Compound & Case & Method & Remark & Result \\
\hline
(Ge2O)≡Al in place of (Ge2O)≡Ge• near the GeO$_2$/Ge(001) interface & 0.8 Å into the Ge from interface 1 & DFT (r2SCAN) & one site in one model; one charge is only metastable; the defect moves or rebonds away from this site; a nearby site is lower; a lower state of another sort isn't counted; the same calculation in HSE06 missed its lab check & thermodynamic charge-state transition energy (0/-1) from the top of the germanium valence band 0.34 eV \\
V_O carrying 2 extra F atoms near the HfO$_2$/Ge(001) heterointerface & 0.4 Å into the amorphous HfO2 from interface 1, the upper (001) face of Ge against HfO2 & HISS & one site in one model; one charge is only metastable; includes a wider rearrangement of the stack; the same calculation in HSE06 missed its lab check & thermodynamic charge-state transition energy (0/-1) from the top of the germanium valence band 1.29 eV; thermodynamic charge-state transition energy (0/-2) from the top of the germanium valence band 1.09 eV \\